First-principles data

Compound; Space group; System; Method; Result
Ga₄Mg₂Zn; I4/mmm, no. 139; -; DFT-r2SCAN; "plasma frequency anisotropy ω_p,mid/ω_p,max along the principal axes 1; flat-surface solar absorptance 30 %; T_vis (daylight, 10 nm thick film) 11 %; −ε′/ε″ (300 nm) 1.66; R at 300 nm 76 %; 300 nm reflectivity contrast between light polarizations 1 points"
Ba₂CaHf₃KO₁₂Ta; P1, no. 1; temperature: 300; Boltzmann equation in PET-MAD, on a structure that the potential relaxed and DFT didn't; "fraction of the scattering of heat-carrying phonons arising from four-phonon (4ph) processes at 300 K in a Boltzmann transport calculation with a machine learning interatomic potential (MLIP) 13.1 %; Λ at κ_cum/κ_L = 0.5 (MLP-based phonon BTE, 300 K) 1.8 nm; aa component of the lattice thermal conductivity tensor at 300 K (phonon Boltzmann equation, ML interatomic potential) 2.18 W/(m·K); BTE-calculated LTC along the b axis at 300 K using a machine-learning force field (MLFF) 2.33 W/(m·K); phonon thermal conductivity along the c axis at 300 K from the BTE with an ML potential 2.27 W/(m·K)"
GeHgS₄Zn; I4̄, no. 82; -; r²SCAN+rVV10; "shear modulus G 19 GPa; E 51 GPa"
SeSn₃Te₂; Cm, no. 8; -; r²SCAN+rVV10; "shear modulus G 23 GPa; E 57 GPa"